Q: What does LAK give for zincblende lithium chloride(110) (15.4 Å film)?
A: The ionization potential is 8.0 eV.

Q: What does PBEsol+DMFT give for TlFeS₂ (C2/m) (remark: not the ground state)?
A: The largest lasting moment of a d shell in the paramagnet is 0.693 μB and the largest instantaneous moment of a d shell is 1.949 μB.

Task: estimate the DFT (r2SCAN) result for Mg2CdN2 (I4/mmm).
Answer: density of states within about 0.2 eV of the Fermi level 0.143 states/eV per atom

Task: estimate the DFT (r2SCAN) result for the Cl_N defect (next to 3 Mo and 3 Ru) in Mo₂CrRuN₄ (P3̄m1) (1 in 16).
Answer: lattice constant a 2.871 Å, lattice constant c 11.85 Å, mean distance from the doped site to its 6 nearest neighbours 2.566 Å and change in volume per atom 11.26 %

Task: estimate the DFT (PBEsol) result for the neutral V_Cu defect (14-fold site) in YCu₆Ge₂ (P4/mmm) (36-atom cell, from the pure elements).
Answer: formation energy 1.0 eV

Q: What does DFT (PBEsol) give for the S_O defect (2-fold site) in nickel(II) pyrovanadate (C2/m) (1 in 21)?
A: The theoretical gap between filled and empty levels is 0.084 eV.

Task: estimate the DFT (PBEsol) result for the Si_Rh defect in RhSn₂ (I4/mcm) (1 in 8) (remark: doubtful).
Answer: substitution energy 2.2 eV

Task: estimate the hybrid DFT (HSE06) result for the (10-10) surface of ScAg2InO4 (P-3m1) (8.4 Å film).
Answer: electron affinity 4.0 eV

Task: estimate the DD-RSH-CAM result for the Te_Br defect in Tl₂O₂ClBr (Pmm2) (1 in 4).
Answer: theoretical widest gap near the Fermi level 1.875 eV, theoretical gap between filled and empty levels 1.875 eV, net spin moment of the cell 1 μB and largest spin moment on one atom 0.706 μB

Q: What does hybrid DFT (HSE06) give for LuBiO₃(100) (Pnma) (9.1 Å film)?
A: The theoretical band gap is 3.2 eV.

Q: What does DFT (r2SCAN) give for Be substituting for Co in L12 TaCo3 (Pm-3m) (8.33% Be)?
A: The density of states within about 0.4 eV of the Fermi level is 0.776 states/eV per atom.

Q: What does DFT (LDA) give for a neutral As-on-Se antisite (site 1 of 2) in Sc5AsSe4 (Immm) (30-atom cell)?
A: The density of states within about 0.4 eV of the Fermi level is 0.543 states/eV per atom.